Calculated properties

Calculations on the Al-terminated Al$_3$Ta(110) slab with B substituted at one Al site 5.3 Å below the surface with rev-vdW-DF2 (remark: this method missed its lab check on pure metals) yield a substitution energy of B for Al (B referenced to gas-phase BH$_3$ minus 3/2 H$_2$, Al to solid Al) of 1.10 eV.
Calculations on one N2 molecule in amorphous Ta2O5 (at one cell's bottleneck, in a ring of 6 Ta and 6 O atoms, centred 1.48 Å from the nearest atom of the undisturbed glass, closest contact N to O 2.38 Å, at the transition state) with r2SCAN+rVV10 (remark: a learned potential made the glass; bonds of the glass change; a lower path may be missing) yield a harmonic wavenumber ν̃ of the highest-frequency guest mode in a rigid glass matrix of 2380 cm^-1, a 2nd highest harmonic eigenfrequency of the guest with the glass immobilised of 360 cm^-1, a harmonic vibrational frequency of the guest's 3rd highest mode with the glass atoms frozen of 300 cm^-1, a 4th highest guest harmonic frequency in the frozen-host approximation of 270 cm^-1 and a 5th highest guest harmonic frequency in the frozen-host approximation of 250 cm^-1.
With LAK on r2SCAN geometries, we obtain for an O atom (bonded to 3 In and 1 Ga; 3.08 Å from the defect) at an O vacancy (charge 0; the missing O was bonded to 1 In, 1 Ga and 1 Zn; nearest metals Ga at 1.8 Å, In at 2.1 Å, Zn at 2.4 Å, Ga at 2.8 Å and Ga at 3.2 Å) in am-InGaZnO$_4$ (remark: such values missed their lab check; a learned potential made the glass; it may ionize in a larger cell) a C_Q (e²qQ/h) of ¹⁷O of -1.13 MHz.
With PBEsol, we obtain for P at the coincidence interface of Ir(111) with Si-terminated 3C-SiC(111) (one solute atom per 0.77 nm², matched at 4:3 surface cells, rotated by 30°, SiC strained by 1.9% and 1.9%) (remark: the same calculation in r2SCAN missed its lab check; an idealized interface, with no sites tried inside the SiC; the conductor would break within itself first) a Rice-Wang change in work of separation per solute atom, solute on the Ir fracture surface (negative if embrittling) of -2.21 eV.